Computed values

crystal, space group, system, functional, work function [eV]
MoMn2B4, Immm, "(100) slab, 4.5-Å-thick slab", LDA, 5.2
TaSn3S4Se4, Pm, "ultrathin sheet, 3L", r²SCAN+D3(BJ), 5.5
CaZr5N6, -, "(010) film, about 15 Å thick ({110} on the underlying cubic axes)", MS-B86bl, 2.4
Ir7Rh2, P-31m, "(0001) surface, 13.2 Å film", BEEF-vdW, 5.7